Calculations on TaCl5(CO)⁻(g) → TaCl4(CO)(g) + Cl⁻(g) with ωB97M-V//ωB97X-D3(BJ) (remark: not checked against measurements) yield a D(0 K) of 2.73 eV.

Calculations on the gas-phase fragmentation [ZnH(OH)]⁺ → [ZnH]⁺ + OH with ωB97M-V//ωB97X-D3(BJ) (remark: not checked against measurements) yield a D(0 K) of 1.55 eV.

With ωB97M-V//ωB97X-D3(BJ), we obtain for the gas-phase dissociation WO2F2⁻ → WOF2⁻ + O (remark: not checked against measurements) a D(0 K) of 7.13 eV.

With ωB97M-V//ωB97X-D3(BJ), we obtain for the gas-phase dissociation NbMe4⁻ → NbMe3⁻ + CH3 (remark: not checked against measurements) a D(0 K) of 2.95 eV.

With ωB97M-V//ωB97X-D3(BJ), we obtain for loss of OH⁺ from gaseous IrCl3(OH)⁺ to leave neutral IrCl3 (remark: not checked against measurements) a D(0 K) of 5.95 eV.

With ωB97M-V//ωB97X-D3(BJ), we obtain for the dissociation of gas-phase GeClBr3⁺ into GeBr3⁺ and Cl (remark: not checked against measurements) a D(0 K) of 1.38 eV.

With ωB97M-V//ωB97X-D3(BJ), we obtain for the gas-phase dissociation MoO2MeCl⁺ (rearranged) → MoO2Cl + CH3⁺ (remark: not checked against measurements) a D(0 K) of 3.38 eV.

With ωB97M-V//ωB97X-D3(BJ), we obtain for the loss of H⁻ from the loosely bound NH2Br⁻ complex to give NHBr in the gas phase (remark: not checked against measurements) a D(0 K) of 4.74 eV.

With ωB97M-V//ωB97X-D3(BJ), we obtain for the gas-phase dissociation GeH2Me⁻ → GeHMe + H⁻ (remark: not checked against measurements) a D(0 K) of 2.95 eV.

Calculations on loss of NH2⁺ from gaseous RuCl3(NH2)⁺ to leave neutral RuCl3 with ωB97M-V//ωB97X-D3(BJ) (remark: not checked against measurements) yield a D(0 K) of 4.46 eV.

With ωB97M-V//ωB97X-D3(BJ), we obtain for the gas-phase dissociation Rh(hfac)(C2H4)⁺ → Rh(hfac) + C2H4⁺ (hfac: hexafluoroacetylacetonato) (remark: not checked against measurements; a ground state's spin is unsure) a D(0 K) of 4.01 eV.

With ωB97M-V//ωB97X-D3(BJ), we obtain for the gas-phase dissociation ZrEtCl⁺ → ZrEt + Cl⁺ (remark: not checked against measurements; a ground state's spin is unsure) a D(0 K) of 11.98 eV.

Calculations on the gas-phase dissociation AlHMe2⁻ → AlMe2 + H⁻ with ωB97M-V//ωB97X-D3(BJ) (remark: not checked against measurements; the ion is at best metastable) yield a D(0 K) of 2.82 eV.

Calculations on the dissociation of PbOCl⁻ into PbCl⁻ and O in the gas phase with ωB97M-V//ωB97X-D3(BJ) (remark: not checked against measurements) yield a D(0 K) of 4.41 eV.

Calculations on the gas-phase dissociation Hf(NMe2)2(OH)⁻ → Hf(NMe2)2 + OH⁻ with ωB97M-V//ωB97X-D3(BJ) (remark: not checked against measurements) yield a D(0 K) of 3.91 eV.

Calculations on the gas-phase dissociation Cu(NMe2)2⁻ → Cu(NMe2) + NMe2⁻ with ωB97M-V//ωB97X-D3(BJ) (remark: not checked against measurements; the double hybrid and the other functionals disagree) yield a D(0 K) of 3.62 eV.

With ωB97M-V//ωB97X-D3(BJ), we obtain for the gas-phase dissociation SnF4(AsH3)⁻ (in loosely held pieces) → SnF4⁻ + AsH3 (remark: not checked against measurements) a D(0 K) of 0.18 eV.

With ωB97M-V//ωB97X-D3(BJ), we obtain for the gas-phase dissociation InMe⁻ → In + CH3⁻ (remark: not checked against measurements; more diffuse functions might bind the anion more) a D(0 K) of 2.27 eV.

With ωB97M-V//ωB97X-D3(BJ), we obtain for the gas-phase dissociation SiHFBr⁻ → SiHF⁻ + Br (remark: not checked against measurements) a D(0 K) of 4.16 eV.

With ωB97M-V//ωB97X-D3(BJ), we obtain for bond cleavage in isolated SiCl3(O2CH)⁻ giving SiCl3 + O2CH⁻ (remark: not checked against measurements) a D(0 K) of 2.36 eV.

Calculations on RuH(CO)3⁻(g) → Ru(CO)3(g) + H⁻(g) with ωB97M-V//ωB97X-D3(BJ) (remark: not checked against measurements; unsure, as CCSD(T) disagrees) yield a D(0 K) of 3.96 eV.

Calculations on the gas-phase dissociation ZnMe(iBu)⁺ → ZnMe + iBu⁺ (rearranged) with ωB97M-V//ωB97X-D3(BJ) (remark: not checked against measurements) yield a D(0 K) of 1.01 eV.

With ωB97M-V//ωB97X-D3(BJ), we obtain for the dissociation of IrH(PF3)3⁻ into Ir(PF3)3⁻ and H in the gas phase (remark: not checked against measurements) a D(0 K) of 2.43 eV.

With ωB97M-V//ωB97X-D3(BJ), we obtain for the gas-phase dissociation NbFCl2⁺ → NbFCl + Cl⁺ (remark: not checked against measurements) a D(0 K) of 9.15 eV.